Computed values

1. TaPd3 (Pmmn), (001) surface, 4.8 Å film: optB88-vdW (remark: doubtful: it includes the strain energy of another functional's geometry) surface energy 1.82 J/m2
2. C5 Nb1 Ta2 V2 (R-3m, no. 166), Ge-on-C substitution (next to 3 Nb and 3 V), 1-in-20 replacement: r²SCAN+D3(BJ)+SOC (remark: doubtful: the cells may differ in a second way, such as a distortion that only some of them made, so their differences needn't come from the stated change) density of states within about 0.4 eV of the Fermi level 0.346 states/eV per atom
3. As1 Bi1 Te3 (P21/m, no. 11): r2SCAN mean electron mass 0.18 m_e
4. BaPd2Al (Pmmn), (100) surface, 8.6 Å film: LDA (remark: doubtful: it includes the strain energy of another functional's geometry) surface energy 1.09 J/m2
5. AmCl3 (P63/m), (0001) surface, 6.2 Å film: PBEsol (remark: doubtful) work function 6.06 eV
6. Al6 Cu3 Rh1 (P3m1, no. 156): PBEsol lowest optical phonon at the zone centre (negative if imaginary) 86.49 cm⁻¹
7. Mo3 S4 Se4 Ti1 (P3m1, no. 156), Br-on-S substitution (site 1 of 4), 1-in-16 replacement: rVV10 density of states within about 0.4 eV of the Fermi level 0.312 states/eV per atom
8. Fe1 La1 O6 Sr2 (Fm-3m, no. 225): B1WC (remark: not the ground state) net moment 0.30 μB/atom